Simulation summary

| formula | symmetry | case | method | remark | result |
|---|---|---|---|---|---|
| aminated m-HfO2(001) carrying 3.8 μ2-NH2 and 3.8 μ2-OH per nm² | - | gain peak (mostly the O-H stretch of hydrogen-bonded OH bonded to two Hf) in the infrared difference spectrum (after less before, reacting groups only, field normal to the surface, 20 cm-1 line width) of the step N-H* + HfCl4 → N-HfCl3* + HCl, in-plane cell area of 1.1 nm² | r2SCAN+rVV10 | such values missed their lab check in r2SCAN+rVV10; the product may have lower forms | harmonic vibrational wavenumber ν̃ 2797 cm^-1 |
| wurtzite gallium(III) nitride | P63mc, no. 186 | substitutional boron impurity at the gallium site complexed with a nitrogen vacancy, charge +3, Cs symmetry, local vibrational mode: the 6th highest of 9, mostly of atoms other than the defect's B, in a phonon gap | r²SCAN | its lab check passed, but had no case like this | ω_harm 465 cm^-1; harmonic LVM frequency for ¹⁰B instead of ¹¹B at the defect B site 465 cm^-1 |
| Mo(110) with no preadsorbed species | - | band of the symmetric Mo-F stretch of F bonded to three Mo (one mode per cell) at the reacting site after the step WF6 → WF5* + F*, in-plane cell area of 1.1 nm² | PBEsol | such values missed their lab check in r2SCAN+rVV10; the product may have lower forms | harmonic vibrational wavenumber ν̃ 405 cm^-1 |
| α-cristobalite SiO2(101) with 4.9 single silanols per nm² | - | band of the torsion of OH bonded to Si (mixed with the bend of OH bonded to Zr; one mode per cell) at the reacting site before the step Zr-O-H* + Hf(NMe2)4 → Zr-O-Hf(NMe2)3* + HNMe2 (earlier: ZrCl4 binds at O-H and loses Cl as HCl, then H2O replaces the grafted group's Cl with OH, releasing HCl (three times)), 1.6 nm² cell | rev-vdW-DF2 | such values missed their lab check in r2SCAN+rVV10 | harmonic vibrational wavenumber ν̃ 816 cm^-1 |
| amorphous InGaZnO4 with 6.9 OH/nm² | - | band of the rock of CH3 bonded to Sn (the higher in wavenumber of 2 such; 2 modes per cell) at the reacting site after the step O-SnMe3* + H2O → O-SnMe2(OH)* + CH4 (earlier: SnMe4 binds at O-H and loses Me as CH4), in-plane cell area of 1.2 nm² | r2SCAN+rVV10 | such values missed their lab check in r2SCAN+rVV10; one small patch, and a learned potential made the glass; the product may have lower forms | intensity-weighted harmonic frequency ΣI_iω_i/ΣI_i 816 cm^-1; harmonic wavenumber after deuteration (H → D) 619 cm^-1 |
| 4H-silicon carbide | - | substitutional phosphorus impurity at the silicon site complexed with a silicon vacancy, 4H polytype, charge -3, Cs symmetry, local vibrational mode: the highest of 3 found about its light atoms, mainly a stretch of C-P | r²SCAN | the defect has a further local mode, which wasn't calculated | ω_harm 1039 cm^-1 |
| dimerized Si(100)-(2×1) slab with one Si–OH and one Si–H bond per dimer (all Si–OH on the same side of the row) | - | band of the torsion of OH bonded to Si (one mode per cell) at the reacting site before the step O-H* + O-MoO2Cl* → (O)2MoO2* + HCl (earlier: MoO2Cl2 binds at O-H and loses Cl as HCl), in-plane cell area of 1.2 nm² | r2SCAN+rVV10 | - | harmonic vibrational wavenumber ν̃ 546 cm^-1; harmonic wavenumber after deuteration (H → D) 395 cm^-1 |
| wurtzite aluminum nitride | P63mc, no. 186 | substitutional boron impurity at the aluminum site complexed with a native nitrogen interstitial, charge +3, Cs symmetry, local vibrational mode: the highest of 5, shared by the defect's N and B | r²SCAN | the structure may be metastable in r2SCAN | ω_harm 1366 cm^-1; harmonic LVM frequency (defect nitrogen as ¹⁵N instead of ¹⁴N) 1338 cm^-1; harmonic LVM frequency for ¹⁰B instead of ¹¹B at the defect B site 1376 cm^-1; harmonic frequency with ¹⁵N substituted for ¹⁴N at an N site 1.30 Å from the defect N atom 1357 cm^-1 |